SrPt4As6 in C2/c / DFT-HSE06 (remark: doubtful) / calculated direct gap E_g,dir 0.617 eV